DFT results

We ran r2SCAN+rVV10 on a Cu atom occupying a Zn lattice site (Cu_Zn) (site 3 of 4) in trigonal ordered Cd0.5Zn0.5S0.875Se0.125 (space group No. 156) (1 out of 12) (remark: doubtful: the moment doesn't fit the electron count, so bands are partly filled on this k-mesh) and found that its net spin moment of the cell is 0.757 μB and its largest spin moment on one atom is 0.354 μB.
When an As atom occupying a Se lattice site (As_Se) (next to 3 Bi) in trigonal Ba2 Bi2 Se5 (space group No. 164) (1 out of 20) is calculated with SCAN, the net spin moment of the cell is 0.998 μB and the largest spin moment on one atom is 0.272 μB.
We ran HSE12s on the (1 0 0) facet of monoclinic Co1 In1 Ni1 Sb1 (space group No. 4) (film 4.9 angstroms in thickness) and found that its calculated band gap is 0.0 eV.
When tetragonal Fe1 Nb1 Si2 Y2 (space group No. 115) is calculated with MS1, the density of states within about 0.4 eV of the Fermi level is 0.717 states/eV per atom, the spin polarisation near the Fermi level is 2.19 % and the largest spin moment on one atom is 2.467 μB.